Simulation summary

Crystal; Space group; Case; Functional; Remark; Result
a-InGaZnO (In:Ga:Zn = 4:1:1); -; "O atom (bonded to 4 In and 1 Zn; 3.19 Å from the defect) at an O vacancy holding one H (charge +1; as H on metal; the missing O was bonded to 4 In; nearest metals In at 2.1 Å, In at 2.2 Å, In at 2.3 Å, In at 2.8 Å and In at 3.8 Å)"; LAK on r2SCAN geometries; "such values missed their lab check; a learned potential made the glass; the sign means little, as η is near 1"; C_Q (e²qQ/h) of ¹⁷O 1.05 MHz
diamond cubic silicon; -; Mg in an interstitial position (Mg_i), charge +1, spin 1/2, about Td symmetry, nucleus: Si with 4 Si at 2.35 to 2.36 Å, 7.09 Å from the atom with the most spin, mean of 12 alike; DD-PBE0 on HSE06 geometries; "probably depends on the cell's size; sensitive to the k-mesh; the isotropic part lacks core polarization"; "²⁹Si isotropic hyperfine coupling constant -2.21 MHz; b(²⁹Si) (A∥ = a + 2b) -0.25 MHz"
rutile SnO2; P42/mnm; Mn on Sn's site, charge +1, spin 2, about C2v symmetry, nucleus: Mn with 6 O at 1.85 to 2.05 Å, part of the defect and with the most spin; r2SCAN on HSE06 geometries; not checked against measurements; ⁵⁵Mn quadrupole coupling constant CQ 2.17 MHz
reaction Ti(CH3)2Cp2* → Ti(CH3)Cp2* + CH3* on Si-terminated C54-TiSi2(111) precovered with 17.6 Ti per nm²; -; 1.82 nm² of surface per periodic cell; harmonic transition-state theory on optB88-vdW//rev-vdW-DF2; "the same calculation in rev-vdW-DF2 missed its lab check on clean surfaces' barriers; the program warned about an electronic state; it may split as it lands; a lower path, on which other bonds change too, may exist; only an estimate, as no saddle converged; may be too fast, as any rise to the separated fragments isn't counted"; "lg(k_fwd/s⁻¹) at 200 °C 9.9; lg(k_fwd/s⁻¹) at 300 °C 10.7; lg(k_fwd/s⁻¹) at 400 °C 11.2"